Formula  Space group  Case  Functional  Remark  Result
hafnon (hafnium(IV) silicate)  -  (P_Si–Ti_Hf) defect complex, charge -1, spin 1, about Cs symmetry, nucleus: O with 1 Si at 1.60 Å, 1 Hf at 2.16 Å and 1 Ti at 2.19 Å, 2.19 Å from the atom with the most spin, mean of 2 alike  r²SCAN on HSE06 geometries  in a test radical the isotropic part was over 25% off the all-electron value  ¹⁷O A_iso 1.23 MHz; axial component of the ¹⁷O hyperfine tensor, (A∥ − A_iso)/2 0.42 MHz
hafnium zirconate (HfZrO₄)  Pc  (Sc_Hf–Ta_Hf) defect complex, polar orthorhombic phase, Hf and Zr in alternate (001) planes, charge +1, spin 1/2, about C1 symmetry, nucleus: O with 1 Sc at 2.16 Å, 1 Hf at 2.25 Å and 1 Zr at 2.27 Å, with the most spin  PBEsol on HSE06 geometries  -  ¹⁷O A_iso -21.6 MHz; axial component of the ¹⁷O hyperfine tensor, (A∥ − A_iso)/2 -79.2 MHz; C_Q(¹⁷O) -8.18 MHz; spin density integrated over the atom's Voronoi cell 0.537 electrons
monoclinic zirconium oxide  -  (Ta_Zr–V_O) defect complex, charge 0, spin 1/2, on the O site with 4 Zr at a mean 2.21 Å, about C1 symmetry, nucleus: O with 3 Zr at 2.16 to 2.27 Å and 1 Ta at 2.22 Å, 2.22 Å from the atom with the most spin  hybrid DFT (HSE06)  -  ¹⁷O A_iso 0.80 MHz; axial component of the ¹⁷O hyperfine tensor, (A∥ − A_iso)/2 -2.83 MHz; C_Q(¹⁷O) -1.48 MHz; electric field gradient asymmetry parameter 0.31; spin density integrated over the atom's Voronoi cell 0.038 electrons; PAW-sphere p spin population of the atom 0.004 electrons
monoclinic HfO2  P21/c  Zr on Hf's site next to interstitial O, charge -1, spin 1/2, about C1 symmetry, nucleus: O with 1 O at 2.03 Å and 3 Hf at 2.08 to 2.20 Å, 2.03 Å from the atom with the most spin  hybrid DFT (HSE06)  this charge is never the stable one  ¹⁷O A_iso -53.5 MHz; axial component of the ¹⁷O hyperfine tensor, (A∥ − A_iso)/2 -65.0 MHz; C_Q(¹⁷O) -4.12 MHz; electric field gradient asymmetry parameter 0.36; spin density integrated over the atom's Voronoi cell 0.383 electrons; s contribution to the site's PAW-sphere spin magnetisation 0.009 electrons
bixbyite In2O3  Ia-3  Mo on In's site next to interstitial F, charge +1, spin 1/2, on the In site with 6 O at a mean 2.19 Å, about C1 symmetry, nucleus: O with 1 Mo at 1.94 Å and 3 In at 2.27 to 2.31 Å, 1.94 Å from the atom with the most spin  hybrid DFT (HSE06)  -  ¹⁷O A_iso -1.13 MHz; axial component of the ¹⁷O hyperfine tensor, (A∥ − A_iso)/2 -7.73 MHz; C_Q(¹⁷O) 2.86 MHz; electric field gradient asymmetry parameter 0.07; spin density integrated over the atom's Voronoi cell 0.045 electrons; PAW-sphere p spin population of the atom 0.019 electrons
cubic yttrium(III) oxide  Ia3̄  Ti_Y center, charge +2, spin 1/2, on the Y site with 6 O at a mean 2.28 Å, about C1 symmetry, nucleus: O with 1 Ti at 1.90 Å and 3 Y at 2.40 to 2.54 Å, 2.83 Å from the atom with the most spin  DD-PBE0 on HSE06 geometries  -  ¹⁷O A_iso -7.83 MHz; axial component of the ¹⁷O hyperfine tensor, (A∥ − A_iso)/2 -8.27 MHz; C_Q(¹⁷O) -1.61 MHz; spin density integrated over the atom's Voronoi cell 0.047 electrons
rutile titanium(IV) oxide  -  Ag_Ti center, charge 0, spin 1/2, about D2h symmetry, nucleus: O with 2 Ti at 1.92 to 2.01 Å and 1 Ag at 2.01 Å, 2.01 Å from the atom with the most spin, mean of 4 alike  PBEsol on HSE06 geometries  this charge is never the stable one  ¹⁷O A_iso -10.1 MHz; axial component of the ¹⁷O hyperfine tensor, (A∥ − A_iso)/2 -5.97 MHz; C_Q(¹⁷O) -7.76 MHz; spin density integrated over the atom's Voronoi cell 0.036 electrons
hexagonal La2O3  P-3m1  Ge on La's site next to Y on La's site, charge 0, spin 1/2, about Cs symmetry, nucleus: O with 1 Ge at 1.93 Å and 3 La at 2.51 to 2.53 Å, 1.93 Å from the atom with the most spin, mean of 2 alike  DD-PBE0 on HSE06 geometries  this charge is never the stable one  ¹⁷O A_iso -101 MHz; axial component of the ¹⁷O hyperfine tensor, (A∥ − A_iso)/2 -19.9 MHz; C_Q(¹⁷O) -4.58 MHz; spin density integrated over the atom's Voronoi cell 0.137 electrons
corundum (aluminium oxide)  -  (Y_Al–Oᵢ) defect complex, charge +2, spin 1, about C1 symmetry, nucleus: O with 3 Al at 1.88 to 2.00 Å and 1 O at 2.16 Å, with the most spin  hybrid DFT (HSE06)  -  ¹⁷O A_iso -25.9 MHz; axial component of the ¹⁷O hyperfine tensor, (A∥ − A_iso)/2 -54.6 MHz; C_Q(¹⁷O) -11.1 MHz; electric field gradient asymmetry parameter 0.29; spin density integrated over the atom's Voronoi cell 0.674 electrons; s contribution to the site's PAW-sphere spin magnetisation 0.011 electrons
α-quartz SiO2  P3221  P on Si's site next to Sn on Si's site, charge 0, spin 1/2, about C1 symmetry, nucleus: O with 1 Si at 1.59 Å and 1 Sn at 1.96 Å, 1.96 Å from the atom with the most spin  r²SCAN on HSE06 geometries  in a test radical the isotropic part was over 25% off the all-electron value  ¹⁷O A_iso -58.8 MHz; axial component of the ¹⁷O hyperfine tensor, (A∥ − A_iso)/2 -8.71 MHz
magnesium monoxide (MgO)  -  substitutional vanadium on the magnesium site, charge +2, spin 1/2, about D4h symmetry, nucleus: O with 1 V at 1.90 Å and 5 Mg at 2.16 to 2.37 Å, 1.9 Å from the atom with the most spin, mean of 2 alike  DD-PBE0 on HSE06 geometries  -  ¹⁷O A_iso 3.24 MHz; axial component of the ¹⁷O hyperfine tensor, (A∥ − A_iso)/2 -0.02 MHz; C_Q(¹⁷O) -1.35 MHz; spin density integrated over the atom's Voronoi cell -0.023 electrons
tetragonal germanium oxide  -  Pt_Ge center, charge +1, spin 1/2, about D2h symmetry, nucleus: O with 2 Ge at 1.88 to 1.93 Å and 1 Pt at 1.95 Å, 1.95 Å from the atom with the most spin, mean of 4 alike  PBEsol on HSE06 geometries  -  ¹⁷O A_iso -3.28 MHz; axial component of the ¹⁷O hyperfine tensor, (A∥ − A_iso)/2 -10.8 MHz; C_Q(¹⁷O) 8.20 MHz; spin density integrated over the atom's Voronoi cell 0.065 electrons
monoclinic gallia  -  (Mg_Ga–Mg_Ga) defect complex, charge 0, spin 1, on the Ga site with 4 O at a mean 1.84 Å and the Ga site with 6 O at a mean 2.00 Å, about C1 symmetry, nucleus: O with 2 Ga at 1.90 to 2.05 Å and 1 Mg at 1.99 Å, 3.17 Å from the atom with the most spin  PBEsol on HSE06 geometries  -  ¹⁷O A_iso -17.4 MHz; axial component of the ¹⁷O hyperfine tensor, (A∥ − A_iso)/2 -40.2 MHz; C_Q(¹⁷O) -5.84 MHz; spin density integrated over the atom's Voronoi cell 0.523 electrons
gallium mononitride (GaN)  -  (Fe_Ga–O_N) defect complex, charge +1, spin 5/2, about Cs symmetry, nucleus: O with 3 Ga at 2.02 to 2.04 Å and 1 Fe at 2.03 Å, part of the defect, 2.03 Å from the atom with the most spin  hybrid DFT (HSE06)  -  ¹⁷O A_iso -10.2 MHz; axial component of the ¹⁷O hyperfine tensor, (A∥ − A_iso)/2 -2.06 MHz; C_Q(¹⁷O) 1.20 MHz; electric field gradient asymmetry parameter 0.07; spin density integrated over the atom's Voronoi cell 0.104 electrons; s contribution to the site's PAW-sphere spin magnetisation 0.006 electrons
BN  F-43m  O on N's site next to a vacancy of B, charge -1, spin 1/2, about Cs symmetry, nucleus: O with 3 B at 1.52 Å, part of the defect, 2.82 Å from the atom with the most spin  r²SCAN on HSE06 geometries  in a test radical the isotropic part was over 25% off the all-electron value  ¹⁷O A_iso 2.77 MHz; axial component of the ¹⁷O hyperfine tensor, (A∥ − A_iso)/2 -0.39 MHz
rutile SnO2  P42/mnm  Ga on Sn's site next to Nb on Sn's site, charge +1, spin 1/2, about Cs symmetry, nucleus: O with 1 Ga at 2.17 Å and 2 Sn at 2.19 to 2.21 Å, with the most spin  DD-PBE0 on HSE06 geometries  -  ¹⁷O A_iso -52.4 MHz; axial component of the ¹⁷O hyperfine tensor, (A∥ − A_iso)/2 -132 MHz; C_Q(¹⁷O) -13.3 MHz; spin density integrated over the atom's Voronoi cell 0.902 electrons